wurtzite gallium(III) nitride (P6$_3$mc, no. 186), scandium–beryllium complex (Sc$_\text{Ga}$–Be$_\text{Ga}$), total spin moment of 1 μB in the 0 charge state and 0 μB in the -1 charge state by r2SCAN meta-GGA (remark: one charge would lose its carrier to a band; this method missed its lab check) → transition level above valence band (0/-1) -0.01 eV, transition level below conduction band (0/-1) 2.37 eV
Ga–N bond breaking in GaF$_2$(H$_2$O)-NHGa(OH)$_2$(H$_2$O) (GaN model cluster) by H$_2$O$_2$(aq) with its O–O bond retained, 3 additional explicit water molecules, 1 M etchant, pathway in which the metal first binds the incoming group by PBE0-D3(BJ)/SMD//B3LYP-D4 (remark: this method missed its lab check; includes the metal's uptake of water; the metal may hold too few waters; forms with a further bridge, which can be much lower, were left out) → Gibbs energy of the reactant complex relative to the separated reactants (25 °C) -0.3 kJ/mol, Gibbs energy of the first transition state relative to the separated reactants (2 Ga-O bonds form and H transfer, 25 °C) 39.0 kJ/mol, Gibbs energy of the intermediate relative to the separated reactants (with the bond whole and a new group other than water on the metal, 25 °C) 2.1 kJ/mol, Gibbs energy of the second transition state relative to the separated reactants (Ga-N breaks, 25 °C) 74.7 kJ/mol, Gibbs energy of the product complex relative to the separated reactants (25 °C) -12.2 kJ/mol
loss of one ligand from Mo(acac)2* to give Mo(acac)* + acac* on Mo(111), acac: acetylacetonate by harmonic transition-state theory on r2SCAN+rVV10//rev-vdW-DF2 (remark: the same calculation in rev-vdW-DF2 missed its lab check on barriers; an earlier saddle may be higher) → log10 of the forward rate constant in s⁻¹ (200 °C) 10.7, log10 of the forward rate constant in s⁻¹ (300 °C) 11.1, log10 of the forward rate constant in s⁻¹ (400 °C) 11.4, log10 of the backward rate constant in s⁻¹ (300 °C, per site at unit coverages) 9.1
cubic boron arsenide (F$\bar{4}$3m, no. 216), C$_\text{i}$ migration, path: the lowest for long-range travel, charge 0 by r2SCAN meta-GGA (remark: a change of spin could lower the barrier; not checked against measurements) → lowest principal value of the saddle's elastic dipole less the ground state's orientation average (positive if it expands the crystal) -7.8 eV, middle principal value of the saddle's elastic dipole less the ground state's orientation average (positive if it expands the crystal) -4.9 eV, highest principal value of the saddle's elastic dipole less the ground state's orientation average (positive if it expands the crystal) 13.9 eV
IGZO (P2/m, no. 10), vacancy–tin complex (V$_\text{Zn}$–Sn$_\text{In}$), ordered-cation cell, In site, coordination number 6 (O), d$_{avg}$ = 2.19 Å, M = 1 μB (q = 0), M = 0 μB (q = -1) by DD-r2SCAN (remark: one charge is never the lowest (negative U); such values missed their lab check) → vertical emission energy if radiative (electron capture at charge 0) 1.00 eV, vertical photoionization energy (electron release from charge -1) 3.69 eV, vertical emission energy if radiative (hole capture at charge -1) 0.40 eV, vertical photoionization energy (hole release from charge 0) 3.09 eV
ruthenium monosilicide (Pm$\bar{3}$m, no. 221), ruthenium-site rhodium (Rh$_\text{Ru}$) by r2SCAN meta-GGA → Bader charge of Rh -0.79 e, magnetic moment of Rh 0 μB, relaxation volume 1.2 Å³, shortest Rh-Si distance 2.55 Å, shortest Rh-Ru distance 2.89 Å
surface reaction Ta(CH$_3$O)(NH$_2$)(a) → Ta(CH$_3$O)(NH)(a) + H(a) on the N termination of ε-TaN(10$\bar{1}$1) by r2SCAN+rVV10//rev-vdW-DF2 (remark: this method puts whole depositions too far uphill) → reaction energy (each species adsorbed separately) -1.05 eV
reaction MoBr$_4$* + Si* → MoBr$_3$* + SiBr* on Si-terminated tetragonal MoSi$_2$(112) precovered with 16.9 Si per nm², slab area 1.24 × 10⁻¹⁴ cm² per cell by harmonic transition-state theory on RPBE//rev-vdW-DF2 (remark: the surface itself rearranges; the layer rearranges into a lower form than its reference; an adsorbed state may be short-lived; the layer has a lower arrangement that the search missed; may be too fast, as any rise to the separated fragments isn't counted) → log10 of the forward rate constant in s⁻¹ (200 °C, per site at unit coverages) 11.9, log10 of the forward rate constant in s⁻¹ (300 °C, per site at unit coverages) 12.0, log10 of the forward rate constant in s⁻¹ (400 °C, per site at unit coverages) 12.1
an antiparallel bilayer of GaSe-type AlS on GaS in AbbA BaaB stacking, sites lettered from the bottom, anions in capitals, strained to a common lattice by rev-vdW-DF2 (remark: not checked against measurements) → interlayer spacing between the facing atomic planes 3.173 Å, electrostatic potential step (vacuum above minus below) 17.1 mV, interlayer shear mode of rigid layers 17.8 cm-1, interlayer breathing mode of rigid layers 36.6 cm-1
rutile titania (P4$_2$/mnm, no. 136), titanium-site technetium (Tc$_\text{Ti}$), total spin moment of 2 μB in the -1 charge state and 3 μB in the -2 charge state by HSE06 hybrid DFT (remark: depends on the cell's size) → mass-weighted displacement ΔQ between the charge states (-1/-2) 2.46 amu^½ Å, largest displacement of an atom between the charge states (-1/-2) 0.11 Å
α-TeO2 (P41212), Cd on Te's site by DD-RSH-CAM (remark: this charge state isn't settled) → distance from the Cd atom to its nearest neighbour, O (charge 0) 2.14 Å, displacement of the Cd atom from the lattice site (charge 0) 0.12 Å, distance from the Cd atom to its nearest neighbour, O (charge -2) 2.15 Å, displacement of the Cd atom from the lattice site (charge -2) 0.05 Å
interstitial H near the interface of pseudomorphic Ge on Si(001), 4.1 Å into the Si from interface 1, bonded to 2 Si at charge +1, bonded to 1 Si at charge -1 by r2SCAN meta-GGA (remark: one site in one model; one charge is only metastable; its depth differs with its charge; the same calculation in HSE06 missed its lab check) → transition level above valence band of Ge (+1/0) -0.27 eV, transition level above valence band of Ge (+1/-1) -0.34 eV